Simulation summary

wurtzite GaN, F_N-Mg_Ga, charge 0, spin 1/2, about C1 symmetry, nucleus: Ga with 4 N at 1.94 to 1.95 Å, 3.15 Å from the atom with the most spin / HSE06 (remark: this charge is never the stable one) / e²qQ/h for ⁶⁹Ga -3.46 MHz / nuclear quadrupole coupling asymmetry η 0.44 / spin-up minus spin-down electron count in the atom's Voronoi cell 0.009 electrons / site-projected net spin of s character (PAW sphere) 0.004 electrons / local p-channel spin population (PAW-sphere projection) 0.004 electrons / atomic d spin population ρd (PAW sphere) 0.002 electrons